vdW-DF3-opt2 gives La3P2Se (space group C2/m) a density of states within about 0.4 eV of the Fermi energy of 0.328 states/eV per atom.
PET-OMat-S (machine-learned potential) predicts that C4Hf2NbTa (space group Cmmm, orthorhombic) has a K0 of 264 GPa.